Simulation summary

Ni3PdO4 [Fmmm] was studied in SCAN+rVV10 (remark: doubtful: it includes the strain energy of another functional's geometry), where its mixing enthalpy with respect to P42/mmc PdO and P42/mmc NiO equals 11.77 meV atom⁻¹.